| crystal | symmetry | case | functional | remark | change in relaxed ideal work of fracture per Os atom (energy at the new surface minus that in the bulk, negative if embrittling) [eV] | change in relaxed work of separation ΔW_sep/W_sep,0 relative to the pure crystal [%] |
|---|---|---|---|---|---|---|
| copper | Fm-3m, no. 225 | (111) cleavage with Os replacing Cu atoms at the fracture plane, 4.52 Os atoms/nm² (1 per 4 primitive surface cells), charge-neutral supercell, cleaved between atomic layers 2.06 Å apart | r2SCAN+rVV10 on r2SCAN geometries | the same calculation in r2SCAN missed its lab check | 0.54 | 10.5 |